Simulation summary

[MACE-MPA-0 (machine-learned potential)] Ga4Al3Sb4As3 (space group R3m): bulk modulus B = 55 GPa
[MACE-MPA-0 (machine-learned potential)] ordered Mg0.6Zn0.4S0.6Se0.4 (space group Cm): bulk modulus B = 56 GPa
[DFT-PBEsol] LiMgBi (space group R-3m): bulk modulus B = 31 GPa
[PET-OMAD-S (machine-learned potential)] Nb3Ru (space group Pm-3n): bulk modulus B = 191 GPa
[PET-MAD-S 1.6 (machine-learned potential)] ordered Hg0.5Cd0.5S0.5Te0.5 (space group R3m): bulk modulus B = 43 GPa
[DFT-PBEsol] AuIrO2 (space group P63/mmc): bulk modulus B = 198 GPa
[PET-MAD-S 1.6 (machine-learned potential)] ordered Ba0.5Ca0.5AgTeF (space group P4mm): bulk modulus B = 51 GPa
[DFT-PBEsol] MgGaAlSeSTe2 (space group P1): bulk modulus B = 32 GPa
[DFT-PBEsol] Mg6AgGa (space group I4/mmm): bulk modulus B = 45 GPa
[DFT-PBEsol] Y4Rh3Pd (space group P4/mmm): bulk modulus B = 115 GPa
[PET-OMat-S (machine-learned potential)] TaFeCoPb (space group F-43m): bulk modulus B = 174 GPa
[DFT-PBEsol] CsAg2Bi (space group Pmmn): bulk modulus B = 21 GPa
[PET-OMAD-S (machine-learned potential)] BaIrZn3 (space group I4mm) (remark: doubtful: it relaxed to a cell whose proportions differ from the given one's by over 8%): bulk modulus B = 61 GPa
[MEAM (force field)] Pt2Cu3 (space group R-3m): bulk modulus B = 187 GPa
[DFT-PBEsol] NbVMo2 (space group Imm2): bulk modulus B = 233 GPa
[DFT-PBEsol] CsRbCdBe2O4 (space group Cm): bulk modulus B = 61 GPa
[DFT-PBEsol] Ag5Sn (space group R32): bulk modulus B = 108 GPa
[PET-OMat-S (machine-learned potential)] Ta4GaGeC2 (space group P-6m2): bulk modulus B = 196 GPa
[DFT-PBEsol] La2Lu4CuAg (space group I4mm): bulk modulus B = 50 GPa
[PET-MAD-S 1.6 (machine-learned potential)] AgBTe2 (space group C2/m): bulk modulus B = 35 GPa
[PET-MAD-S 1.6 (machine-learned potential)] Cs2SI4Br2 (space group I4/mmm): bulk modulus B = 11 GPa
[DFT-r2SCAN] chalcopyrite MgSiAs2: bulk modulus B = 66 GPa
[DFT-PBEsol] BaCa3O4 (space group P4/mmm): bulk modulus B = 96 GPa
[PET-OMAD-S (machine-learned potential)] TaNbAsSb (space group Pc): bulk modulus B = 154 GPa